* α-cristobalite SiO2(101) surface with 4.9 single silanol groups per nm², C atom (in C4FeO4; bonded to O and Fe; one of 4 alike) of the adsorbed product of the step Fe(CO)5 → Fe(CO)4* + CO, at a coverage of 0.61/nm²: PBEsol ΔSCF on r2SCAN+rVV10 geometries (remark: its lab check passed, but had no case like this; the product may have lower forms; less sure, as electrons probably drifted into a level that the hole pulls down) C 1s binding energy (referenced to the vacuum level of the adsorbate-free surface, calibrated to one measured line) 292.47 eV